amorphous Al2SiO5, reaction Al-O + NH3 → Al-NH2 + H-O of one molecule with one Al-O bond, mean over 2 typical bonds by r²SCAN+rVV10 (remark: barely checked against measurements; a learned potential made the glass; probably about 0.2 eV too low, to judge by coupled cluster on molecules; the search is unsure in glasses with a metal; at some sites the attacked bond doesn't fully break) → E$_{TS}$ (vs. free gas + empty glass) 2.78 eV